Computed values

Hf on Al's site next to Y on Al's site in wurtzite AlN in P63mc (charge -1, spin 1, about Cs symmetry, nucleus: Al with 4 N at 1.80 to 1.92 Å, 3.27 Å from the atom with the most spin, mean of 2 alike) was studied in PBEsol on HSE06 geometries, where its ²⁷Al nuclear quadrupole coupling constant (NQCC) equals -4.97 MHz and its integrated spin magnetization in the atom's Voronoi volume equals 0.018 electrons.